Calculated properties

| Crystal | Space group | Case | Functional | Remark | Result |
|---|---|---|---|---|---|
| anatase TiO2 (I41/amd) with Cl on 3.12% of the O sites (1.8×10²¹ cm⁻³) | - | periodic array of neutral dopants, at the undoped r2SCAN lattice, site symmetry m, no spin-orbit coupling | TASK on r2SCAN geometries | not checked against measurements | shift on doping of the lowest level into which the valence band edge splits -0.133 eV; spectral weight of the lowest level into which the valence band edge splits 33 %; shift on doping of the second-lowest level into which the valence band edge splits -0.026 eV; spectral weight of the second-lowest level into which the valence band edge splits 38 % |
| Zn at the Ir Σ3 (112)[1-10] symmetric tilt GB (fcc) | - | substitutional at the most compressed Ir site, one solute per 0.72 nm² | r²SCAN | this method missed its lab check | segregation energy from a substitutional site in bulk Ir (negative if bound) 0.19 eV |
| TaN/Al0.67Sc0.33N/TaN stack in short circuit ((0001)-oriented wurtzite film, Ta-terminated (111) electrodes) | - | 8 cation planes thick, ordered alloy with zigzag chains of the rarer cation, rock-salt TaN strained to fit the film, abrupt single-domain model, polarized from bottom to top, with one N vacancy in the outermost layer at the top interface, one per 55 Å², neutral cell, planes counted from the interface that the polarization points away from | r2SCAN+rVV10 | not checked against measurements; the electrode is strained by up to 5.4%; an electrode reconstructed | defect-induced band shift relative to the Fermi level in cation plane 1 0.00 eV; defect-induced band shift relative to the Fermi level in cation plane 2 -0.01 eV; defect-induced band shift relative to the Fermi level in cation plane 3 -0.03 eV; defect-induced band shift relative to the Fermi level in cation plane 4 -0.04 eV; defect-induced band shift relative to the Fermi level in cation plane 5 -0.05 eV; defect-induced band shift relative to the Fermi level in cation plane 6 -0.08 eV |
| bixbyite In2O3 | - | La_{In}, 1 × 10²⁰ cm⁻³ defects in the +2 charge state on C2 indium sites, excluding phonon scattering by free carriers | r2SCAN + T-matrix and Boltzmann transport | this method missed its lab check on dopants that give free carriers; the defect's scattering is probably a little low; rough, as an atom is too loosely held to be harmonic | lattice thermal conductivity at 300 K (with only the defect's force-constant change) 7.46 W/(m K) |
| amorphous Ga2O3 | - | O atom (bonded to 3 Ga; 2.72 Å from the defect) at interstitial H (charge -1; as H on metal; nearest metals Ga at 1.5 Å, Ga at 2.2 Å, Ga at 2.7 Å, Ga at 2.8 Å and Ga at 2.9 Å) | r²SCAN | such values missed their lab check; a learned potential made the glass; usually not the lowest form at this charge | quadrupole coupling C_Q of ¹⁷O 6.39 MHz; field-gradient asymmetry η 0.25 |
| alpha-Al2O3 | - | Al-site vanadium, charge +1, spin 1/2, about C1 symmetry, nucleus: O with 3 Al at 1.87 to 2.00 Å and 1 V at 2.00 Å, 2.0 Å from the atom with the most spin | DD-PBE0 on HSE06 geometries | - | isotropic ¹⁷O hyperfine coupling a -0.21 MHz; axial ¹⁷O hyperfine coupling b (A∥ = a + 2b) -3.14 MHz; quadrupole coupling eQVzz/h of ¹⁷O 2.85 MHz; net spin on the atom (in its Voronoi cell) 0.012 electrons |
| 4H-SiC | P6_3mc | Si-site vanadium complexed with a F interstitial defect, 4H polytype, charge -1, spin 1/2, on the hexagonal site of Si, about Cs symmetry, nucleus: Si with 4 C at 1.84 to 1.89 Å, 3.11 Å from the atom with the most spin, mean of 2 alike | r2SCAN on HSE06 geometries | the isotropic part lacks core polarization | isotropic ²⁹Si hyperfine coupling a -20.3 MHz; axial ²⁹Si hyperfine coupling b (A∥ = a + 2b) -0.96 MHz |
| RhF6 + HN(CH3)2 → Rh(N(CH3)2)F5 + HF (protonolysis, gas phase) | - | - | r2SCAN-D4//ωB97X-D3(BJ) | the same calculation in ωB97M-V missed its lab check on activation energies; spin-contaminated | activation enthalpy at 298 K (from separated reactants, doublet path) -58.2 kJ/mol |
| adsorbed RuO4 on a hydroxylated rutile SnO2(110) slab with 4.7 terminal OH and 4.7 bridging OH per square nanometre | - | adsorbed without dissociation, 0.78/nm² | RPBE-D3//r2SCAN+rVV10 | not checked against measurements; depends on the slab's thickness | adsorption energy (negative if bound) -0.44 eV |
| yttrium aluminum garnet (Y3Al5O12) | - | Li_{Al}, 24d site, 4-fold O coordination, mean distance 1.77 Å | r2SCAN with HSE06 band edges + a polaron self-interaction correction | such peaks were too low in GaN | emission peak if radiative (electron capture at charge -1) 2.80 eV |
| zinc-blende InP | - | Be_{In}–H_{i} pair, charge 0, atom: Be with 3 P at 2.15 Å, part of the defect | r2SCAN ΔSCF | such values missed their lab check, which had only other elements; one k-point can split like atoms by about 0.3 eV | core-level Be 1s binding-energy shift (relative to Be on In's site at charge -1) 0.65 eV |
| hafnon (HfSiO4) | - | F_{O}–Si_{Hf} pair, charge 0, spin 1/2, about C1 symmetry, nucleus: O with 2 Si at 1.67 to 1.75 Å and 1 Hf at 2.25 Å, 1.75 Å from the atom with the most spin | HSE | - | isotropic ¹⁷O hyperfine coupling a -19.5 MHz; axial ¹⁷O hyperfine coupling b (A∥ = a + 2b) -6.17 MHz; quadrupole coupling eQVzz/h of ¹⁷O 4.50 MHz; field-gradient asymmetry η 0.56; net spin on the atom (in its Voronoi cell) 0.033 electrons; net s spin on the atom (in its PAW sphere) 0.002 electrons |
| attack of aqueous F⁻ on the oxide of SiGe (modeled by the Ge(OH)3-OSiH3 cluster) with rupture of the Ge–O bond | - | microsolvated by 6 extra waters, 1 mol/L etchant, associative route | ωB97M-V/C-PCM//B3LYP-D4 | this method missed its lab check; the change with temperature is unreliable | log10 of the Eyring rate per bond in s⁻¹ (80 °C, 1 mol/L of etchant) 4.3 |
| bulk SiGe (F-43m) in which 1.56% of the silicon sites are occupied by thallium (impurity density 3.7×10²⁰ cm⁻³) | - | ordered-alloy model without spin-orbit coupling, periodic arrangement of neutral dopant atoms, undoped bulk r2SCAN cell dimensions | r²SCAN | the same calculation in HSE06 missed its lab check | optical effective mass (undoped host with as many holes in rigid bands) 0.298 m_e; unscreened plasma energy (undoped host with as many holes in rigid bands) 1.30 eV |
| wurtzite AlN | P6_3mc | Be_{Al}–S_{N} pair, charge +1, spin 1/2, about Cs symmetry, nucleus: S with 1 Be at 2.04 Å and 3 Al at 2.21 to 2.30 Å, part of the defect, 3.11 Å from the atom with the most spin | r2SCAN on HSE06 geometries | - | quadrupole coupling eQVzz/h of ³³S -2.51 MHz; net spin on the atom (in its Voronoi cell) 0.037 electrons |
| gas-phase ion-pair formation e⁻ + TeMe(OSiMe3) → TeMe⁻ + OSiMe3⁺ (rearranged) + e⁻ | - | - | PBE0-D3(BJ)//ωB97X-D3(BJ) | not checked against measurements | thermochemical threshold energy at 0 K 7.08 eV |
| zinc-blende SiGe | F-43m | V_{Ge}–O_{i} pair, an ordered alloy, charge 0, C2v symmetry, local vibrational mode: the 2nd highest of 5, mostly of atoms other than the defect's O | r²SCAN | - | harmonic wavenumber 535 cm-1; harmonic wavenumber (64-site cell, one k-point) 539 cm-1; harmonic wavenumber (¹⁸O in place of ¹⁶O at the defect's O) 533 cm-1 |
| reaction of [As(C2H3O2)(OH)2] with C2H4O2 in water to give [As(C2H3O2)2(OH)] and H2O | - | ligand, in any protonation state: acetate | ωB97M-V/C-PCM//B3LYP-D4 with no outer waters | not checked against measurements, and ωB97M-V/SMD's mean absolute error on binding constants is 9.3 log units | log10 of the equilibrium constant at 25 °C -3.8 |
| BP | F-43m | In_B substitutional defect at a 30° Shockley partial with B core, Burgers vector 1/6⟨112⟩, line along ⟨110⟩, glide plane (111), core structure: glide set, with its core atoms paired along the line, one defect per 12.8 Å of line | r²SCAN | - | distance from In to its nearest atom (at the core, charge 0) 2.34 Å; Löwdin charge of In (at the core, charge 0) 0.24 e; distance of its best site from the core's centre (charge 0) 2.6 Å; excess Voronoi volume of its best site in the clean core (charge 0) 6.6 % |
| α-cristobalite SiO2(101) surface with 4.9 single silanol groups/nm² | - | reaction O-GaMe2* + MeNH2 → O-GaMe(NHMe)* + CH4 (co-reactant's ligand exchange; following O-H* + GaMe3 → O-GaMe2* + CH4; the grafted Ga is bonded to one O and one OH of the surface), simulation box cross-sectional area: 1.63 nm2 | RPBE//r2SCAN+rVV10 | r2SCAN+rVV10 missed its lab check on barriers | activation barrier (from the adsorbed state) 1.31 eV; transition-state energy (relative to the separated reactants) 0.57 eV; reverse barrier (from the adsorbed products) 1.00 eV |
| InGaZnO4 (R3m) doped with antimony to 4.9×10²⁰ atoms/cm³ (4% of the indium sites) | - | crystalline, Ga and Zn in distinct layers, ordered neutral dopants, lattice constants fixed at pristine r2SCAN values, SOC neglected | TASK on r2SCAN geometries | not checked against measurements; the conduction band edge is ill-defined | shift on doping of the lowest level into which the conduction band edge splits -0.959 eV; spectral weight of the lowest level into which the conduction band edge splits 24 %; shift on doping of the second-lowest level into which the conduction band edge splits 0.239 eV; spectral weight of the second-lowest level into which the conduction band edge splits 75 % |
| chlorine-passivated germanium (001) surface with 2×1 periodicity | - | reaction H(g) + Cl* → HCl(g) (abstraction by a radical) at a surface Sn atom next to Ge, slab model with a 2.56 nm² lateral cell | r2SCAN+rVV10 | - | zero-point correction to the activation barrier (from the adsorbed state) -0.02 eV; zero-point correction to the transition-state energy (relative to the separated reactants) 0.01 eV; zero-point correction to the adsorption energy before reaction 0.03 eV; zero-point correction to the reaction energy (from the separated reactants to the separated products) 0.15 eV |
| HfZrO4 | P2_1 | Ba_{Hf}, alloy with ordered site occupancies | DD-RSH-CAM | - | transition level above valence band (0/-2) 2.29 eV; transition level below conduction band (0/-2) 4.43 eV |
| reaction Al(CH3)2Cl* → Al(CH3)2* + Cl* on Al-terminated θ-CuAl2(001) precovered with 2.2 Me-amd per nm² | - | 1.83 nm² cell, Me-amd: N,N'-dimethylacetamidinate | rev-vdW-DF2 | the layer has a lower arrangement that the search missed; counts from the reactant's rearranged layer; the top may be too high, as its layer is in a higher form than the reactant's | Al-Cl distance in the transition state (breaking bond) 3.00 Å; magnitude of the transition state's imaginary frequency (rigid slab) 76 cm-1; net Bader charge on the adsorbate in the transition state -0.83 e; zero-point correction to the forward barrier -0.03 eV |